Computed values

Task: estimate the r2SCAN+U result for Ba1 Cr1 F6 Rb1 (space group Imma).
Answer: rubidium 4p occupation number per atom 6.0, band center ε_4p − E_VBM of occupied Rb states -8.64 eV, barium 5p occupation number per atom 5.9, band center ε_5p − E_VBM of occupied Ba states -10.18 eV, chromium 3d occupation number per atom 3.9 and band center ε_3d − E_VBM of occupied Cr states -2.14 eV

Q: What does r²SCAN give for Ga1 In1 Sn4 (space group Immm)?
A: The indium 5s occupation number per atom is 1.5, the occupied In 5s band center relative to the Fermi level is -4.21 eV, the indium 5p occupation number per atom is 1.5, the occupied In 5p band center relative to the Fermi level is -4.47 eV, the gallium 4s occupation number per atom is 1.6 and the occupied Ga 4s band center relative to the Fermi level is -4.81 eV.

Q: What does r2SCAN+rVV10 give for Na4 Sb1 Te8 Y3 (space group R-3m)?
A: The yttrium 4d occupation number per atom is 1.8, the antimony 5s occupation number per atom is 2.0, the band center ε_5s − E_VBM of occupied Sb states is -8.25 eV, the antimony 5p occupation number per atom is 2.5, the tellurium 5s occupation number per atom is 1.8 and the band center ε_5s − E_VBM of occupied Te states is -10.23 eV.

Q: What does r²SCAN give for La5Sn3As (space group P63/mcm)?
A: The tin 5p occupation number per atom is 3.1, the occupied Sn 5p band center relative to the Fermi level is -1.31 eV, the arsenic 4s occupation number per atom is 1.4, the occupied As 4s band center relative to the Fermi level is -10.14 eV, the arsenic 4p occupation number per atom is 3.6 and the occupied As 4p band center relative to the Fermi level is -2.30 eV.

Task: estimate the r²SCAN result for Fe4 Zn8 Zr1 (space group I4/mmm).
Answer: zirconium 4d occupation number per atom 3.5, occupied Zr 4d band center relative to the Fermi level -1.98 eV, iron 3d occupation number per atom 6.9, occupied Fe 3d band center relative to the Fermi level -2.61 eV, zinc 3d occupation number per atom 10 and occupied Zn 3d band center relative to the Fermi level -7.47 eV

Q: What does r²SCAN give for S4 Ta3 (space group C2/m)?
A: The tantalum 5d occupation number per atom is 4.0, the occupied Ta 5d band center relative to the Fermi level is -3.40 eV, the sulfur 3p occupation number per atom is 4.5 and the occupied S 3p band center relative to the Fermi level is -5.05 eV.

Task: estimate the r²SCAN result for K2 O6 Pb1 Se2 (space group R-3m).
Answer: selenium 4p occupation number per atom 2.2, band center ε_4p − E_VBM of occupied Se states -5.09 eV, oxygen 2p occupation number per atom 4.9 and band center ε_2p − E_VBM of occupied O states -2.85 eV

Task: estimate the r²SCAN result for Hg1 O4 Pb1 Rb2 (space group C2).
Answer: rubidium 4p occupation number per atom 6.0, band center ε_4p − E_VBM of occupied Rb states -9.50 eV, lead 6s occupation number per atom 1.0, band center ε_6s − E_VBM of occupied Pb states -6.60 eV, lead 6p occupation number per atom 1.0 and band center ε_6p − E_VBM of occupied Pb states -2.57 eV

Q: What does r²SCAN give for Hf1 Mn1 Rh2 (space group P4/mmm)?
A: The hafnium 5d occupation number per atom is 2.9, the occupied Hf 5d band center relative to the Fermi level is -3.40 eV, the manganese 3d occupation number per atom is 5.4, the occupied Mn 3d band center relative to the Fermi level is -3.21 eV, the rhodium 4d occupation number per atom is 8.4 and the occupied Rh 4d band center relative to the Fermi level is -3.05 eV.

Q: What does r²SCAN give for Fe1 Hf5 Sn3 (space group P6_3/mcm)?
A: The tin 5p occupation number per atom is 3.0 and the occupied Sn 5p band center relative to the Fermi level is -3.03 eV.

Task: estimate the r²SCAN result for Ac2 Cs1 Li1 O4 (space group Cmcm).
Answer: oxygen 2p occupation number per atom 4.9 and band center ε_2p − E_VBM of occupied O states -1.17 eV

Task: estimate the r²SCAN result for Fe2 Ir4 Rh3 (space group C2/m).
Answer: iron 3d occupation number per atom 6.5, occupied Fe 3d band center relative to the Fermi level -3.59 eV, rhodium 4d occupation number per atom 8.2, occupied Rh 4d band center relative to the Fermi level -3.17 eV, iridium 5d occupation number per atom 7.9 and occupied Ir 5d band center relative to the Fermi level -3.73 eV